DFT results

Compound, Space group, Theory, Remark, Result
YOBr on SnSe2, -, r²SCAN+rVV10 with HSE06 band edges, -, electron barrier from the lower sheet into the upper 2.90 eV
tetragonal BaSrTi2O6(110) [perovskite (100)] covered by NaCl-type TbAs(100), -, r²SCAN+rVV10 with HSE06 band edges, this method failed a lab check: a barrier's change between two metals on one substrate; 4f levels left out, electron barrier 0.178 eV; hole barrier 3.13 eV
P-6m2 ZrTe(10-11) on R3m GeTe(11-20), -, r²SCAN+rVV10, this method failed a lab check: work of separation, work of separation 1.76 J/m²
"cubic PbSe(110) grown on TiO2(110) [P4_2/mnm], fit 2", -, r²SCAN+rVV10, -, work of separation 0.404 J/m²; shortest distance across 2.50 Å; interface dipole -0.640 eV
rhombohedral Sr2NBr(0001) grown on InSe(0001) [P6_3/mmc], -, r²SCAN+rVV10, -, work of separation 0.164 J/m²; shortest distance across 3.72 Å; interface dipole -0.180 eV
orthorhombic Ru2Si(010) grown on vacancy-ordered double perovskite Cs2ZrCl6(110), -, r²SCAN+rVV10, -, shortest distance across 2.49 Å; interface dipole 0.943 eV
Fm-3m CdO(100) on P42/mnm TiO2(100), -, r²SCAN+rVV10, -, work of separation 0.763 J/m²; shortest distance across 1.74 Å; interface dipole -1.74 eV
trigonal Te(10-10) grown on orthorhombic BaZnOS(110), -, r²SCAN+rVV10 with HSE06 band edges, -, valence offset (film less substrate) 0.613 eV; conduction offset (film less substrate) -2.35 eV
hexagonal K3Sb(0001) grown on hexagonal WSe2(0001), -, r²SCAN+rVV10, -, work of separation 0.338 J/m²; shortest distance across 3.16 Å; interface dipole -1.74 eV
"monoclinic La2Si2O7(011) grown on tetragonal AlInP2(100) [zincblende (110)], fit 2", -, r²SCAN+rVV10 with HSE06 band edges, -, valence offset (film less substrate) -2.24 eV; conduction offset (film less substrate) 2.52 eV
HfTiN2, P4/mmm, DFT (r2SCAN), -, density 9.90 g/cm³; energy above competing phases 46 meV/atom; cohesive energy 7.04 eV/atom; states at Fermi level 0.40 per eV per atom
I-42m Cu2ZnGeS4(001) on P43212 ZnP2(001), -, r²SCAN+rVV10 with HSE06 band edges, -, valence offset (film less substrate) 0.113 eV; conduction offset (film less substrate) -0.351 eV